Simulation summary

Crystal & Symmetry & Case & Functional & Result \\
\hline
trigonal Hf₅S₂Se₆Te₂ & P3m1, no. 156 & P-on-Te substitution (P(Te)) (site 1 of 2), 1 out of 6 & rVV10 & density of states within about 0.4 eV of the Fermi level 0.175 states/eV per atom \\
CaSn2Te3 & P-3m1 & (11-20) surface, 11.1 Å film & SOGGA & ionization energy 4.18 eV \\